First-principles data

Task: estimate the LAK on r2SCAN geometries result for an O atom (bonded to 2 In and 2 Zn; 3.42 Å from the defect) at an O vacancy holding one H (charge +1; as H on metal; the missing O was bonded to 2 In and 1 Ga; nearest metals Ga at 1.9 Å, In at 2.1 Å, In at 2.7 Å, In at 3.5 Å and In at 3.6 Å) in amorphous InGaZnO4 (remark: such values missed their lab check; a learned potential made the glass).
Answer: nuclear quadrupole coupling constant C_Q of ¹⁷O -3.10 MHz